DFT results

[r2SCAN meta-GGA] ZnCuBaP2 [C2/m, monoclinic]: bare plasma frequency ω_pl = 2.56 eV, rms Fermi velocity ⟨v_F²⟩^(1/2) = 4.27 ×10⁵ m/s, figure of merit ρ_0λ = 34.4 ×10⁻¹⁶ Ω m², lowest Drude plasma frequency = 0.95 eV, max. plasma freq. = 3.15 eV, ρλ product along the best axis = 22.6 ×10⁻¹⁶ Ω m²
[r2SCAN meta-GGA] PdNi5 [Cmmm, orthorhombic]: Pd magnetic moment = 0.27 Bohr magnetons
[r2SCAN meta-GGA] Mg8Ir2Au [C2/m]: Mg–Ir nearest-neighbor distance = 2.65 angstrom, Mg–Au nearest-neighbor distance = 2.76 angstrom
[r2SCAN meta-GGA] CaIr(BO3)2 [R-3]: m_n* parallel to the (001) plane = 6.8 m0, m_e* along c = 13 m0
[r2SCAN+U] NpNiAg2O6 [R-3, rhombohedral]: net magnetic moment μ = 0.1 Bohr magnetons per atom
[r2SCAN meta-GGA] FeNbTi3 [C2/m, monoclinic] (remark: metallic, and in good metals electrons carry most of the heat): B/G = 2.82, longitudinal elastic wave velocity (v_l) = 5.48 km/s, transverse elastic wave velocity v_t = 2.69 km/s, average sound velocity = 3.02 km/s, Debye temperature T_D = 359 K, glass limit of κ_lat = 0.96 W/(m·K)
[r2SCAN meta-GGA] Ga4CuSc5 [P4/mmm, tetragonal]: atomic volume = 18 A^3/atom
[r2SCAN meta-GGA] Rh3Li5O8 [P-1, triclinic]: calculated smallest direct gap = 0.12 eV
[r2SCAN meta-GGA] IrCuAgO4 [Imma, orthorhombic]: electronic density of states N(E_F) with SO coupling = 0.56 per eV per atom
[HSE06 hybrid DFT] CrNiO4 [Cmcm, orthorhombic]: highest Ni on-site moment magnitude within atom-centered spheres = 1.69 Bohr magnetons [measured: ordered moment 1.28 μB (orthorhombic, for Ni, 4.2 K)]
[r2SCAN meta-GGA] Pd4TiSc3 [I4/mmm, tetragonal]: Sc–Pd nearest-neighbor distance = 2.78 angstrom, Ti–Pd nearest-neighbor distance = 2.78 angstrom
[r2SCAN+rVV10] MnLuFrSe3 [Cmcm, orthorhombic]: atomic volume = 30 A^3/atom